First-principles data

Formula & Space group & Functional & Result \\
\hline
CaCdO2 & #166 & r2SCAN+rVV10 & ρ 5.81 g/cm³; formation energy with respect to competing phases 0 meV/atom; atomisation energy per atom 4.62 eV/atom \\
TaFe2Ru9Ga2Al4 & #12 & r²SCAN & ρ 9.91 g/cm³; formation energy with respect to competing phases 16 meV/atom; atomisation energy per atom 5.73 eV/atom; density of states at the Fermi energy 0.66 per eV per atom \\
LiInF2 & #140 & r2SCAN+rVV10 & ρ 4.71 g/cm³; formation energy with respect to competing phases 108 meV/atom; atomisation energy per atom 3.97 eV/atom \\
NaAgIn2Se2S2 & R-3m & r²SCAN & ρ 5.51 g/cm³; formation energy with respect to competing phases 65 meV/atom; atomisation energy per atom 3.22 eV/atom \\
barium orthotellurate & #87 & r²SCAN & ρ 6.30 g/cm³; formation energy with respect to competing phases 15 meV/atom; atomisation energy per atom 5.03 eV/atom \\
LiNd2HO3 & #71 & r²SCAN & ρ 7.02 g/cm³; formation energy with respect to competing phases -15 meV/atom \\
perovskite copper selenite & #62 & r2SCAN+U & ρ 5.40 g/cm³; formation energy with respect to competing phases 17 meV/atom \\
Zr3AlC & Cmcm & r²SCAN & ρ 5.70 g/cm³; formation energy with respect to competing phases 2 meV/atom; atomisation energy per atom 6.34 eV/atom; density of states at the Fermi energy 0.67 per eV per atom \\